Simulation summary

VHfS₃Se, 2D sheet, in the HfSnS₃Se lattice
functional: LDA
remark: doubtful
electron work function: 5.97 eV

CuSe (copper selenide), 2D sheet
functional: r2SCAN
electron work function: 5.90 eV

Ge₂P₂Te, 2D sheet, both in-plane lattice constants changed by +2.4%
functional: LDA
electron work function: 5.14 eV

TaWS₃Se, 2D sheet
functional: PBEsol
remark: doubtful
electron work function: 5.83 eV

In6WSSe4, sheet
functional: LDA
remark: doubtful
electron work function: 5.22 eV

WNb₃S₄Se₄, 2D sheet, uniaxial ΔL/L_0 = +3% along the in-plane direction orthogonal to a shortest lattice vector
functional: LDA
remark: doubtful
electron work function: 5.82 eV

Sn₂WCrS₈ (tin tungsten chromium sulfide), 2D sheet, both in-plane lattice constants changed by +3%
functional: PBEsol
remark: doubtful
electron work function: 3.96 eV

NbSe₂ (niobium selenide), 2D sheet, uniaxial strain of +3% parallel to the shortest primitive vector
functional: rev-vdW-DF2
electron work function: 5.13 eV

HfMoS₄ (hafnium molybdenum sulfide), 2D sheet, both in-plane lattice constants changed by +2.25%
functional: PBE+SOC
electron work function: 6.24 eV

ordered HfSnTe₀.₅S₁.₅Se₂, 2D sheet
functional: PBEsol
electron work function: 5.93 eV

PbCrTe₃ (lead chromium telluride), 2D sheet
functional: PW91
electron work function: 4.93 eV

NbSSe, sheet, -1.5% uniaxial strain in its plane, at right angles to a shortest lattice vector
functional: PBE
remark: doubtful
electron work function: 5.60 eV

NbS₂ (niobium sulfide), 2D sheet
functional: RPBE
electron work function: 6.01 eV

SnZrP₂Cl₂, 2D sheet, in the ZrTiP₂Cl₂ lattice
functional: LDA
remark: doubtful
electron work function: 4.86 eV

MoReTe4, sheet
functional: PBE
electron work function: 4.42 eV

MoReS₄ (molybdenum rhenium sulfide), 2D sheet, uniaxial strain of +0.5% parallel to the shortest primitive vector
functional: LDA
electron work function: 4.72 eV